Calculated properties

harmonic transition-state theory on r2SCAN+rVV10//rev-vdW-DF2 gives HCOOH(ads) → COOH(ads) + H(ads) on Mo(321) at a N(CH$_3$)$_2$ precoverage of 3.6 nm⁻² (1.11 nm² surface supercell) (remark: the same calculation in rev-vdW-DF2 missed its lab check on clean surfaces' barriers; any barrier to entering the layer is left out) a log10(s$_r$) at 300 °C, with s$_r$ the reactive sticking coefficient without blocking by the layer of 0.0.